Computed values

DFT (PBEsol) predicts that monoclinic V4Mo2N3 (space group C2) has a ΘD (elastic) of 659.5 K.

DFT (PBEsol) gives Zn4Sb2IBr (space group I-4) a ΘD (elastic) of 176.3 K.